DFT results

| Formula | Symmetry | Method | Result |
|---|---|---|---|
| Sn2O(C4O4)·H2O | C2/m | r2SCAN+rVV10 | 44 component of the elastic stiffness tensor in Voigt notation 19.2 GPa; 55 component of the elastic stiffness tensor in Voigt notation 6.8 GPa; 66 component of the elastic stiffness tensor in Voigt notation 9.7 GPa; 15 component of the elastic stiffness tensor in Voigt notation 3.1 GPa; 25 component of the elastic stiffness tensor in Voigt notation 0.1 GPa; 35 component of the elastic stiffness tensor in Voigt notation -3.1 GPa |
| Sc2RhPdAl4 | Amm2 | DFT (r2SCAN) | 44 component of the elastic stiffness tensor in Voigt notation 42.1 GPa; 55 component of the elastic stiffness tensor in Voigt notation 62.2 GPa; 66 component of the elastic stiffness tensor in Voigt notation 91.5 GPa |
| C8H8Br2F2 | P21/c | r2SCAN+rVV10 | 46 component of the elastic stiffness tensor in Voigt notation -0.6 GPa |
| TiVB3 | Cmcm | DFT (r2SCAN) | 44 component of the elastic stiffness tensor in Voigt notation 256 GPa; 55 component of the elastic stiffness tensor in Voigt notation 282 GPa; 66 component of the elastic stiffness tensor in Voigt notation 246 GPa |
| Mg8Pd2Zn | C2/m | DFT (r2SCAN) | 46 component of the elastic stiffness tensor in Voigt notation 4.6 GPa |
| EuRhGe3 | I4mm | DFT (r2SCAN) | 11 component of the elastic stiffness tensor in Voigt notation 157 GPa; 12 component of the elastic stiffness tensor in Voigt notation 55.5 GPa; 13 component of the elastic stiffness tensor in Voigt notation 70.0 GPa; 33 component of the elastic stiffness tensor in Voigt notation 161 GPa; 44 component of the elastic stiffness tensor in Voigt notation 40.8 GPa; 66 component of the elastic stiffness tensor in Voigt notation 41.7 GPa |
| AgGaIBr3 | P1 | r2SCAN+rVV10 | 11 component of the elastic stiffness tensor in Voigt notation 17.0 GPa; 12 component of the elastic stiffness tensor in Voigt notation 8.7 GPa; 13 component of the elastic stiffness tensor in Voigt notation 12.6 GPa; 22 component of the elastic stiffness tensor in Voigt notation 16.1 GPa; 23 component of the elastic stiffness tensor in Voigt notation 11.6 GPa; 33 component of the elastic stiffness tensor in Voigt notation 18.7 GPa |
| MnTiVSe4 | Cm | DFT (r2SCAN) | 44 component of the elastic stiffness tensor in Voigt notation 44.7 GPa; 55 component of the elastic stiffness tensor in Voigt notation 37.8 GPa; 66 component of the elastic stiffness tensor in Voigt notation 25.5 GPa; 15 component of the elastic stiffness tensor in Voigt notation -5.9 GPa; 25 component of the elastic stiffness tensor in Voigt notation 3.3 GPa; 35 component of the elastic stiffness tensor in Voigt notation -1.8 GPa |